Calculated properties

Q: What does GGA-PBE give for tetragonal lead tin tetrafluoride?
A: The net magnetization is 0.0 μB/atom.

Q: What does GGA-PBE give for Mn2NdSi2 (I4/mmm) (remark: 4f moments left out)?
A: The net magnetization is 0.0 μB/atom.
In experiments on Mn2NdSi2 (I4/mmm), the saturation moment per atom is 1.03 μB (ThCr2Si2 type, powder, 4.2 K, at 20 kOe, Faraday method).

Q: What does r²SCAN give for MgSiAs2 (magnesium silicon arsenide) (Pna2_1)?
A: The net magnetization is 0.0 μB/atom.

Q: What does r²SCAN give for SnCuF6 (P-1) (remark: the magnetic order is undecided)?
A: The net magnetization is 0.1 μB/atom.

Q: What does r²SCAN+U give for Fe4LaKO8 (P-31m)?
A: The net magnetization is 0.0 μB/atom.

Task: estimate the GGA-PBE result for BaB2Se4 (P4/nbm).
Answer: net magnetization 0.0 μB/atom

Q: What does r²SCAN give for OsKO3 (P6_3/mmc)?
A: The net magnetization is 0.0 μB/atom.

Q: What does r²SCAN give for Fe2CoB2 (P4/mbm)?
A: The net magnetization is 1.2 μB/atom.